First-principles data

OFR2 gives C6H9N3S2 (space group P21) (remark: doubtful) a hole mass (harmonic mean over directions) of 3.285 m_e.
MACE-MPA-0 (machine-learned potential) gives CdPbSe2 (space group Pmc2_1) a lowest optical phonon at the zone centre (negative if imaginary) of 17.75 cm⁻¹.